Computed values

Q: What does r²SCAN+rVV10 give for O3SbSc (R-3)?
A: The B_0 is 40 GPa.

Task: estimate the r²SCAN result for Hf2LiSe6Zr (P-31m).
Answer: atomic volume 24 Å3/atom